Calculated properties

CaInMg (space group Pnma, no. 62) was studied in PBE, where its cell volume per atom equals 27.9 Å³ per atom. Within PBEsol, ScMgIn (space group P63/mmc) is found to have an E_form of -0.36 eV/atom. Within LDA, YTh2Fe (space group Cmcm) is found to have a cell volume per atom of 24.3 Å³ per atom. Within DD-r2SCANH with spin-orbit coupling, Lu₂O₆Te (space group P2/c, no. 13) is found to have a DD-r2SCANH minimum direct gap minus fundamental gap of 0.04 eV. Br₆InLi₂Sc (space group P3̄, no. 147) was studied in r2SCAN+rVV10, where its cell volume per atom equals 27.9 Å³ per atom. Within r2SCAN, B₂MoNb (013) (space group Amm2, no. 38) is found to have a surface energy γ of 3.07 J/m². Within r2SCAN+U+rVV10, CdI2-type CoI₂ is found to have a mass per unit volume of 5.53 g/cm^3 and a decomposition energy ΔEd (compound minus competing phases) of -204 meV per atom. Measurements on CoI2 (P-3m1) find a density of 5.68 g/cm³ (288 to 298 K). CuMgMn3Ti3O12 (space group P1) (species: O2) was studied in r2SCAN, where its energy required to liberate one O₂ molecule equals 3.80 eV per molecule and its relative mass loss Δm/m0 for the first O₂ release step equals 2.7 %.